Calculations on Al(C2H5) adsorbed on Al-terminated D023-ZrAl3(110) with r²SCAN+rVV10//rev-vdW-DF2 (remark: the same calculation in rev-vdW-DF2 missed its lab check) yield a formation energy (against Al(s), CH4(g) and H2(g)) of 0.93 eV. Calculations on CH₃CO adsorbed on Ni-terminated δ-Ni₂Si(100) (axes b < a < c) precovered with 15.3 Si per nm² (1.05 nm² cell) with RPBE//rev-vdW-DF2 (remark: the same calculation in rev-vdW-DF2 missed its lab check on clean surfaces; the surface itself rearranges) yield a formation energy (against CH4(g), H2O(g) and H2(g)) of 2.42 eV and a change in adsorption energy from the clean surface (positive if weaker) of -0.04 eV. With HISS, we obtain for Hf_Si near the HfO₂/Si(001) interface (2.7 Å into the Si from interface 2, the lower (001) face of Si against HfO2, at a site bonded to 4 Si, Fermi level at the VBM of Si, against hcp Hf and Si) (remark: one site in one model; includes a wider rearrangement of the stack; its depth differs with its charge; a hybrid's energy for a metal is a doubtful reference; not checked against measurements) a formation energy (charge +2) of 2.37 eV. Calculations on Cu(P(CH3)3) adsorbed on Al-terminated θ-CuAl2(001) precovered with 10.9 Al per nm² (1.83 nm² cell) with RPBE//rev-vdW-DF2 (remark: the same calculation in rev-vdW-DF2 missed its lab check on clean surfaces) yield a formation energy (against Cu(s), CH4(g), PH3(g) and H2(g)) of 0.52 eV.